Calculated properties

Crystal  Symmetry  Case  Functional  Remark  Result
corundum (Al2O3)  -  La-on-Al substitution next to a native O interstitial, charge +1, spin 1/2, about C1 symmetry, nucleus: O with 4 Al at 1.82 to 1.99 Å, 2.96 Å from the atom with the most spin  PBEsol on HSE06 geometries  -  ¹⁷O Fermi contact term -2.83 MHz; ¹⁷O dipolar hyperfine coupling T (A∥ = a_iso + 2T) -2.62 MHz; C_Q(¹⁷O) 2.46 MHz; net spin within the atom's Voronoi cell 0.014 electrons
monoclinic ZrO2  P21/c  Ir on Zr's site, charge +2, spin 3/2, about C1 symmetry, nucleus: O with 1 Ir at 1.87 Å and 2 Zr at 2.34 to 2.40 Å, 1.87 Å from the atom with the most spin  PBEsol on HSE06 geometries  -  ¹⁷O Fermi contact term -4.68 MHz; ¹⁷O dipolar hyperfine coupling T (A∥ = a_iso + 2T) 9.87 MHz; C_Q(¹⁷O) -4.55 MHz; net spin within the atom's Voronoi cell 0.389 electrons
HfO2  Pca2_1  C-on-O substitution next to a F-on-O substitution, charge 0, spin 1/2, on the O site with 3 Hf at a mean 2.10 Å and the O site with 4 Hf at a mean 2.18 Å, about C1 symmetry, nucleus: O with 4 Hf at 2.14 to 2.25 Å, 2.53 Å from the atom with the most spin  hybrid DFT (HSE06)  this charge is never the stable one; the electron may be partly the host's own  ¹⁷O Fermi contact term -29.3 MHz; ¹⁷O dipolar hyperfine coupling T (A∥ = a_iso + 2T) -9.76 MHz; net spin within the atom's Voronoi cell 0.063 electrons; local s-channel spin population (PAW-sphere projection) 0.004 electrons; integrated p spin density inside the atomic PAW sphere 0.046 electrons
zircon-type HfSiO4  -  Cu-on-Hf substitution, charge -1, spin 1, about C2v symmetry, nucleus: O with 1 Si at 1.62 Å, 1 Cu at 2.18 Å and 1 Hf at 2.19 Å, 2.18 Å from the atom with the most spin, mean of 2 alike  r2SCAN on HSE06 geometries  in a test radical the isotropic part was over 25% off the all-electron value  ¹⁷O Fermi contact term -26.3 MHz; ¹⁷O dipolar hyperfine coupling T (A∥ = a_iso + 2T) -6.19 MHz
ordered Hf0.5Zr0.5O2  Pc  La-on-Hf substitution next to a Si-on-Hf substitution, polar orthorhombic phase, Hf and Zr in alternate (001) planes, charge 0, spin 1/2, about C1 symmetry, nucleus: O with 2 Hf at 2.07 to 2.12 Å and 1 Zr at 2.14 Å, 2.55 Å from the atom with the most spin  r2SCAN on HSE06 geometries  a lower, rearranged state exists; in a test radical the isotropic part was over 25% off the all-electron value  ¹⁷O Fermi contact term -13.0 MHz; ¹⁷O dipolar hyperfine coupling T (A∥ = a_iso + 2T) -11.3 MHz